Simulation summary

When EuSe (Fm-3m) is measured, the zone-centre LO phonon is 176 cm⁻¹ (cubic, 4.2 K, Raman scattering). rock-salt EuSe (space group Fm-3m) was studied in BEEF-vdW (remark: the same as without the splitting, since it is a metal in BEEF-vdW), where its maximum phonon frequency at Γ with the non-analytical term correction equals 120 1/cm. spinel ZnMn₂O₄ was studied in PBE0, where its maximum phonon frequency at Γ with the non-analytical term correction equals 744 1/cm. Within HSEsol, zero-dimensional perovskite Cs4PbBr6 (space group R-3c) is found to have a maximum phonon frequency at Γ with the non-analytical term correction of 130 1/cm. As measured, EuF2 (Fm-3m) has a zone-centre LO phonon of 347 cm⁻¹ (fluorite, 298 K). fluorite EuF₂ was studied in rVV10 (remark: the same as without the splitting, since it is a metal in rVV10), where its maximum phonon frequency at Γ with the non-analytical term correction equals 279 1/cm.